At the HSE level, BaCa$_{2}$MnPHF$_{4}$ (space group R$\bar{3}$m) shows a theoretical direct gap E$_{g}$^dir of 1.55 eV.